Calculated properties

| Crystal | Case | Method | Remark | Result |
|---|---|---|---|---|
| single sodium atom on the (111) face of rhodium | - | r2SCAN+rVV10 | this method missed its lab check on metal adatoms; the slab's magnetism may be an artefact | ΔE_ads from the free atom (negative = exothermic) -2.611 eV |
| pristine Pt(111) | ordered monolayer of the carboxylic acid C11H5F17O2 (R-COOH → RCOO* + ½ H2, R = 1H,1H,2H,2H-perfluorodecyl), 3.75 molecules/nm², 1 per cell | rev-vdW-DF2 | - | number of gauche defects in the tails 0 per cell; average number of bonds anchoring the adsorbate to the surface 2 per molecule; average distance from the adsorbate's O to the surface Pt atoms it is bonded to 2.12 angstrom |